{"formula": "ZrTiC2", "sg": "P-3m1", "xc": "LDA", "density of states N(E) averaged over approximately EF ± 0.4 eV [states/eV per atom]": 0.172}
{"formula": "monoclinic AgHSe", "sg": "Cc", "xc": "PBEsol", "harmonic average of the effective mass of holes over crystal directions [m_e]": 0.217, "median photon energy of the optical transitions [eV]": 3.795}